[r2SCAN+D3(BJ)] minrecordite (CaZnC2O6): theoretical maximum gap around the Fermi energy = 4.820 eV, theoretical E_gap (HOMO-LUMO) = 4.820 eV
[DFT-LDA] Ga3 In1 Se2 Te2 [P3m1], neutral antisite Ga on the Te sublattice (next to 3 Ga), 32-atom simulation cell (remark: doubtful: the moment doesn't fit the electron count, so bands are partly filled on this k-mesh): total spin magnetic moment of the cell = 0.609 μ_B, maximum spin magnetic moment on a single atom = 0.084 μ_B
[DFT (PBEsol)] orthorhombic PdGe(010), d_slab = 3.6 Å: D(E) averaged from about 0.4 eV below to about 0.4 eV above E_F = 0.529 states/eV per atom
[DFT (PBEsol)] B4 Sc1 Ta1 [Pmmm], neutral Ta vacancy, 24-atom host supercell, chemical potentials taken from the elemental phases: energy of formation = 5.27 eV